At the MACE-MPA-0 (machine-learned potential) level, rhombohedral ordered Na0.5Li0.5Ta0.5Nb0.5O3 (space group R3) shows a formation energy referenced to the R3 phases of NaLiTa2O6 and NaLiNb2O6 of -0.748 meV per atom.